DFT results

crystal & space group & system & theory & remark & electron band mass [m₀] \\
\hline
r-BN & R3m & - & non-SCC DFTB+LJ (tight binding) & - & 0.79 \\
ScInO3 & R32 & - & PBE & - & 0.35 \\
SrCaW2O8 & I-4 & - & PBEsol & doubtful & 2.98 \\
LiBaPdH3 & P63/mmc & - & PBEsol & - & 0.40 \\
Sn2SbS2I3 & Cmc21 & two-dimensional structure, 1 layer & LDA & - & 0.31 \\
Ge3Sb2SeS2Te3 & Cm & - & LDA & - & 0.16 \\
Sr2HfTiO6 & I4/m & - & PBE+U & doubtful & 0.81 \\
PbSiN2 & P3m1 & - & LDA & doubtful & 0.60 \\
GaInO3 & R3c & - & revPBE & - & 0.16 \\
Sb2STe2 & R3m & - & BLYP & doubtful & 0.11 \\
Sb8Se5S7 & Pm & - & PBE+D3(BJ) & - & 0.35 \\
WMoSe4 & Pmmn & - & optB88-vdW & doubtful & 0.72 \\